Within rev-vdW-DF2, the band of the umbrella of CH3 bonded to Si (3 modes per cell) at the reacting site before the step O-SiMe3* + InMe3 → O-InMe2* + SiMe4 (earlier: SiMe3(NMe2) binds at O-H and loses NMe2 as HNMe2) on hydroxylated (101) face of α-cristobalite SiO2 with 4.9 OH nm⁻² present as single silanols (cell covering 1.6 square nanometres) (remark: such values missed their lab check in r2SCAN+rVV10) is found to have an ω_harm (intensity-weighted mean) of 1243 cm⁻¹.
Within r2SCAN+rVV10, the band of the rock of CH3 bonded to Si (the 2nd highest in wavenumber of 3 such; 2 modes per cell) at the reacting site before the step O-SiMe3* + TiCl4 → O-TiCl3* + SiMe3Cl (earlier: SiMe3(NMe2) binds at O-H and loses NMe2 as HNMe2) on hydroxylated α-Al2O3(0001) (15.3 bridging OH/nm²) (cell covering 1.4 square nanometres) (remark: such values missed their lab check in r2SCAN+rVV10) is found to have an ω_harm (intensity-weighted mean) of 761 cm⁻¹.
The band of the antisymmetric W-C stretch of C bonded to O and W (one mode per cell) at the reacting site after the step W(CO)6 → W(CO)5* + CO* on Ru(0001) (clean) (cell covering 1.0 square nanometres) was studied in r2SCAN+rVV10 (remark: such values missed their lab check in r2SCAN+rVV10; the product may have lower forms), where its harmonic wavenumber equals 420 cm⁻¹.
Si on Y's site next to Si on Y's site in cubic Y2O3 in Ia-3 (charge +2, C1 symmetry, local vibrational mode: the highest of 8) was studied in HSE06 at r2SCAN's lattice (remark: its lab check passed, but had no case like this), where its harmonic wavenumber equals 858 cm⁻¹.